Calculations on isopropoxodimethylaluminium adsorbed on a full inhibitor layer of acetic acid (bound by AcOH → C2H3O2* + ½ H2; 7.4 per nm²) on clean W(110) (A = 1.48 nm², P = 10 Pa) with transition-state theory on r2SCAN+rVV10 (remark: not checked against measurements; with estimated vibrations) yield a log₁₀ of the equilibrium fractional surface coverage of the undissociated molecule at 250 °C, reactions excluded of -1.0.
Calculations on TiOsP (P-62m) (after r2SCAN structural relaxation) with HSE06 + Boltzmann transport with a constant mean free path (remark: the same calculation in r2SCAN missed its lab check; so anisotropic that a polycrystal's value can lie far from the mean) yield an effective carrier density derived from the magnitude of the averaged Hall coefficient at 295 K of 1.35 ×10²² cm⁻³ and a Hall mobility per nm of mean free path at 295 K of 2.44 cm²/(V s).
With TASK on r2SCAN geometries, we obtain for InAs (F-43m) with Mg on 3.7% of the In sites (6.6×10²⁰ cm⁻³) (periodic array of neutral dopants, at the undoped r2SCAN+rVV10 lattice, no spin-orbit coupling) (remark: not checked against measurements) a ratio of doped to pristine band group velocity at the Fermi level, with supercell folding corrected for of 0.96, a spectral weight of the unfolded band at the Fermi surface of 98 %, a Mg character of the band at the Fermi surface of 0.3 % and a wavefunction weight of the undoped band on the replaced atom at k_F of 0.9 %.
Calculations on the band of the O-H stretch of weakly hydrogen-bonded OH bonded to Si (the higher in wavenumber of 2 such; 4 modes per cell) at the reacting site after the step O-H* + MoOCl4 → O-MoOCl3* + HCl on alpha-cristobalite SiO2 (101) surface carrying 4.9 × 10¹⁴ single silanols/cm² (slab model with a cell area of 1.6 nm²) with PBEsol (remark: such values missed their lab check in r2SCAN+rVV10; the product may have lower forms) yield an intensity-weighted mean harmonic frequency of 3593 1/cm.
With CCSD(T)//ωB97X-D3(BJ), we obtain for the gas-phase dissociative electron attachment e⁻ + AsH2Me → AsHMe⁻ + H (remark: not checked against measurements) a minimum energy thermochemically required for the reaction at 0 K of 2.16 eV.
With rev-vdW-DF2, we obtain for bilayer ZrSe2 (antiparallel, AbC AcB stacking) (biaxial strain of -2%, stacking sequence read from the bottom up, capital letters denote anions) (remark: not checked against measurements; rough, as the gap is nearly or fully closed; sensitive to the choice of valence shells) a d_int (distance between the layers' facing atomic planes) of 3.064 Å.
With r2SCAN+rVV10, we obtain for Au on free-standing pristine graphene under +6% biaxial strain (tensile) (remark: this method missed its lab check) a maximum binding energy over all sites, relative to the free atom (positive = bound) of 0.66 eV, an E_TS − E_free atom for penetration through the sheet of 7.04 eV, an E_f at the lowest-energy site (μ_Au = bulk Au) of 3.15 eV and a transition-state energy of through-layer migration, bulk gold as reference of 10.86 eV.
With LDA, we obtain for zinc blende GaN with Lu on 4.17% of the cation sites (stress-free, one quasi-random Ga46Lu2N48 cell) (remark: not checked against measurements) an a of 4.481 Å.